DFT results

Q: What does r²SCAN with semicore states give for a Zn atom (bonded to 5 O at 1.99 to 2.23 Å) in a-GaZnO (Ga:Zn = 1:2) (defect-free, melt-quenched sample 4) (remark: such values missed their lab check; a learned potential made the glass)?
A: The quadrupole coupling C_Q of ⁶⁷Zn is 16.9 MHz.